wurtzite GaN (P63mc), Ge on Ga's site next to Zn on Ga's site, in its lowest form at each charge
functional: r²SCAN
remark: not checked against measurements
relaxation volume (charge 0): 0.4 Å³
slope of the formation energy with tensile biaxial strain in the (001) plane (charge 0): -8 meV/%
slope of the formation energy with tensile strain under uniaxial stress along [100] (charge 0, minimum over orientations): -7 meV/%
slope of the formation energy with tensile strain under uniaxial stress along [100] (charge 0, maximum over orientations): -1 meV/%

4H-SiC (P6_3mc), oxygen at an interstitial site next to a sulfur substitutional on carbon, most favourable atomic arrangement for each defect charge
functional: r²SCAN
remark: not checked against measurements
relaxation volume (charge 0): 18.3 Å³
slope of the formation energy with tensile biaxial strain in the (001) plane (charge 0): -482 meV/%
slope of the formation energy with tensile strain under uniaxial stress along [100] (charge 0, minimum over orientations): -207 meV/%
slope of the formation energy with tensile strain under uniaxial stress along [100] (charge 0, maximum over orientations): -165 meV/%

HfO2 (Pca21), La on Hf's site next to Ta on Hf's site, in its lowest form at each charge
functional: HSE06
remark: not checked against measurements
relaxation volume (charge 0): 10.9 Å³
slope of the formation energy with tensile biaxial strain in the (001) plane (charge 0): -209 meV/%
slope of the formation energy with tensile strain under uniaxial stress along [100] (charge 0): -68 meV/%

zinc-blende ZnS (F-43m), sulfur monovacancy next to a silver substitutional on zinc, most favourable atomic arrangement for each defect charge
functional: HSE06
remark: not checked against measurements
relaxation volume (charge +1, Fermi level at the valence band top): 21.8 Å³
relaxation volume (charge +1, Fermi level at the conduction band bottom): 31.9 Å³
slope of the formation energy with tensile biaxial strain in the (001) plane (charge +1, Fermi level at the valence band top): -84 meV/%
slope of the formation energy with tensile strain under uniaxial stress along [110] (charge +1, Fermi level at the valence band top, minimum over orientations): -58 meV/%
slope of the formation energy with tensile strain under uniaxial stress along [110] (charge +1, Fermi level at the valence band top, maximum over orientations): -28 meV/%

VSi2 (P6222), F trapped at a vacancy of Si, F next to 2 V and 4 Si
functional: r²SCAN
remark: rough, from a coarse k-mesh
relaxation volume: 1.8 Å³

RhSi (Pnma), carbon at an interstitial site, ground-state configuration, 3 Si and 2 Rh around C, matrix Si forced out of lattice positions
functional: r²SCAN
remark: rough, from a coarse k-mesh
relaxation volume: 9.3 Å³

zinc-blende GaAs (F-43m), O on As's site next to Si on Ga's site, in its lowest form at each charge
functional: r²SCAN
relaxation volume (charge +2, Fermi level at the valence band top): -1.7 Å³
relaxation volume (charge +2, Fermi level at the conduction band bottom): 33.8 Å³
slope of the formation energy with tensile biaxial strain in the (001) plane (charge +2, Fermi level at the valence band top, minimum over orientations): -23 meV/%
slope of the formation energy with tensile biaxial strain in the (001) plane (charge +2, Fermi level at the valence band top, maximum over orientations): 73 meV/%
slope of the formation energy with tensile strain under uniaxial stress along [110] (charge +2, Fermi level at the valence band top, minimum over orientations): -23 meV/%
slope of the formation energy with tensile strain under uniaxial stress along [110] (charge +2, Fermi level at the valence band top, maximum over orientations): 84 meV/%

CuAu-I ordered InGaAs2 (P-4m2), Sn on In's site next to a vacancy of In, an ordered alloy, in its lowest form at each charge
functional: r²SCAN
remark: not checked against measurements
relaxation volume (charge -2, Fermi level at the valence band top): -26.1 Å³
relaxation volume (charge -2, Fermi level at the conduction band bottom): -56.9 Å³
slope of the formation energy with tensile biaxial strain in the (001) plane (charge -2, Fermi level at the valence band top): 191 meV/%
slope of the formation energy with tensile strain under uniaxial stress along [100] of the tetragonal cell (charge -2, Fermi level at the valence band top, minimum over orientations): 93 meV/%
slope of the formation energy with tensile strain under uniaxial stress along [100] of the tetragonal cell (charge -2, Fermi level at the valence band top, maximum over orientations): 95 meV/%

cubic Sc2O3 (Ia-3), Al on Sc's site next to a vacancy of O, in its lowest form at each charge
functional: r²SCAN
remark: not checked against measurements
relaxation volume (charge +1, Fermi level at the valence band top): -7.0 Å³
relaxation volume (charge +1, Fermi level at the conduction band bottom): -5.7 Å³

rhombohedral LaAlO3 (R-3c), hydrogen at an interstitial site next to a strontium substitutional on lanthanum, most favourable atomic arrangement for each defect charge
functional: r²SCAN
remark: rough, as the host's stress is far from linear; depends on the cell's size; not checked against measurements
relaxation volume (charge 0): 3.0 Å³
slope of the formation energy with tensile biaxial strain in the (001) plane (charge 0): 59 meV/%
slope of the formation energy with tensile strain under uniaxial stress along [100] (charge 0, minimum over orientations): 0 meV/%
slope of the formation energy with tensile strain under uniaxial stress along [100] (charge 0, maximum over orientations): 27 meV/%

beta-Ga2O3 (C2/m), Be on Ga's site next to Cl on O's site, in its lowest form at each charge
functional: DD-r2SCAN
remark: not checked against measurements
relaxation volume (charge +1, Fermi level at the valence band top): 3.8 Å³
relaxation volume (charge +1, Fermi level at the conduction band bottom): 11.0 Å³

sinoite (Si2N2O), phosphorus substitutional on silicon next to a carbon substitutional on nitrogen, most favourable atomic arrangement for each defect charge
functional: HSE06
remark: not checked against measurements
relaxation volume (charge +1, Fermi level at the valence band top): -2.1 Å³
relaxation volume (charge +1, Fermi level at the conduction band bottom): 7.2 Å³

Cu2O (Pn-3m), zinc substitutional on copper next to a zinc substitutional on copper, most favourable atomic arrangement for each defect charge
functional: r²SCAN
remark: the pair may not be bound; not checked against measurements
relaxation volume (charge +2, Fermi level at the valence band top): 1.9 Å³
relaxation volume (charge +2, Fermi level at the conduction band bottom): 7.8 Å³
slope of the formation energy with tensile biaxial strain in the (001) plane (charge +2, Fermi level at the valence band top, minimum over orientations): -25 meV/%
slope of the formation energy with tensile biaxial strain in the (001) plane (charge +2, Fermi level at the valence band top, maximum over orientations): 7 meV/%
slope of the formation energy with tensile strain under uniaxial stress along [110] (charge +2, Fermi level at the valence band top, minimum over orientations): -7 meV/%
slope of the formation energy with tensile strain under uniaxial stress along [110] (charge +2, Fermi level at the valence band top, maximum over orientations): 1 meV/%

wurtzite AlN (P63mc), Ge on Al's site next to Ti on Al's site, in its lowest form at each charge
functional: r²SCAN
remark: the pair may not be bound; not checked against measurements
relaxation volume (charge +2, Fermi level at the valence band top): 4.3 Å³
relaxation volume (charge +2, Fermi level at the conduction band bottom): 17.8 Å³
slope of the formation energy with tensile biaxial strain in the (001) plane (charge +2, Fermi level at the valence band top): 88 meV/%
slope of the formation energy with tensile strain under uniaxial stress along [100] (charge +2, Fermi level at the valence band top, minimum over orientations): 25 meV/%
slope of the formation energy with tensile strain under uniaxial stress along [100] (charge +2, Fermi level at the valence band top, maximum over orientations): 36 meV/%

alpha-Al2O3 (R-3c), lanthanum substitutional on aluminum, most favourable atomic arrangement for each defect charge
functional: HSE06
remark: not checked against measurements
relaxation volume (charge +2, Fermi level at the valence band top): 20.1 Å³
relaxation volume (charge +2, Fermi level at the conduction band bottom): 36.5 Å³

GaP, sulfur substitutional on phosphorus next to a cadmium substitutional on gallium, most favourable atomic arrangement for each defect charge
functional: HSE06
remark: not checked against measurements
relaxation volume (charge 0): 9.3 Å³
slope of the formation energy with tensile biaxial strain in the (001) plane (charge 0): -58 meV/%
slope of the formation energy with tensile strain under uniaxial stress along [110] (charge 0, minimum over orientations): -31 meV/%
slope of the formation energy with tensile strain under uniaxial stress along [110] (charge 0, maximum over orientations): -26 meV/%

NbC (Fm-3m), F at a vacancy trap on the Nb sublattice, F environment: 5 Nb + 7 C, off-lattice host C
functional: r²SCAN
remark: rough, from a coarse k-mesh
relaxation volume: 0.7 Å³

hexagonal GeO2, palladium at an interstitial site, minimum-energy geometry along the jump path
functional: PBEsol
remark: a rival form or path lies close; not checked against measurements
relaxation volume (charge 0): 17.9 Å³

Si, sodium at an interstitial site next to a gold substitutional, most favourable atomic arrangement for each defect charge
functional: r²SCAN
remark: the spin is unsure
relaxation volume (charge +1, Fermi level at the valence band top): 17.1 Å³
relaxation volume (charge +1, Fermi level at the conduction band bottom): 14.3 Å³
slope of the formation energy with tensile biaxial strain in the (001) plane (charge +1, Fermi level at the valence band top, minimum over orientations): -244 meV/%
slope of the formation energy with tensile biaxial strain in the (001) plane (charge +1, Fermi level at the valence band top, maximum over orientations): -74 meV/%
slope of the formation energy with tensile strain under uniaxial stress along [110] (charge +1, Fermi level at the valence band top, minimum over orientations): -148 meV/%
slope of the formation energy with tensile strain under uniaxial stress along [110] (charge +1, Fermi level at the valence band top, maximum over orientations): -35 meV/%

Cu2Al3 (P-3m1), Cl at a vacancy of Cu near Cu on Al's site, replacing one 1a Al atom
functional: r²SCAN
relaxation volume (180-site supercell): 13.7 Å³
distance from the defect atom to the nearest Al atom: 2.18 Å

zinc-blende InP (F-43m), Sn on In's site next to a vacancy of In, in its lowest form at each charge
functional: HSE06
relaxation volume (charge -2, Fermi level at the valence band top): -21.1 Å³
relaxation volume (charge -2, Fermi level at the conduction band bottom): -49.4 Å³
slope of the formation energy with tensile biaxial strain in the (001) plane (charge -2, Fermi level at the valence band top, minimum over orientations): 77 meV/%
slope of the formation energy with tensile biaxial strain in the (001) plane (charge -2, Fermi level at the valence band top, maximum over orientations): 88 meV/%
slope of the formation energy with tensile strain under uniaxial stress along [110] (charge -2, Fermi level at the valence band top, minimum over orientations): 34 meV/%
slope of the formation energy with tensile strain under uniaxial stress along [110] (charge -2, Fermi level at the valence band top, maximum over orientations): 44 meV/%

hafnon (HfSiO4), phosphorus substitutional on silicon next to a nitrogen substitutional on oxygen, most favourable atomic arrangement for each defect charge
functional: HSE06
remark: not checked against measurements
relaxation volume (charge +1, Fermi level at the valence band top): 0.4 Å³
relaxation volume (charge +1, Fermi level at the conduction band bottom): 4.4 Å³

Ge, antimony substitutional next to a phosphorus substitutional, most favourable atomic arrangement for each defect charge
functional: DD-r2SCAN
remark: the pair may not be bound
relaxation volume (charge +2, Fermi level at the valence band top): 11.3 Å³
relaxation volume (charge +2, Fermi level at the conduction band bottom): 26.8 Å³
slope of the formation energy with tensile biaxial strain in the (001) plane (charge +2, Fermi level at the valence band top): -68 meV/%
slope of the formation energy with tensile strain under uniaxial stress along [110] (charge +2, Fermi level at the valence band top): -33 meV/%

wurtzite BeO (P63mc), vacancy of Be next to a vacancy of Be, in its lowest form at each charge
functional: HSEsol
remark: not checked against measurements
relaxation volume (charge 0): 4.2 Å³
slope of the formation energy with tensile biaxial strain in the (001) plane (charge 0): -84 meV/%
slope of the formation energy with tensile strain under uniaxial stress along [100] (charge 0, minimum over orientations): -73 meV/%
slope of the formation energy with tensile strain under uniaxial stress along [100] (charge 0, maximum over orientations): 32 meV/%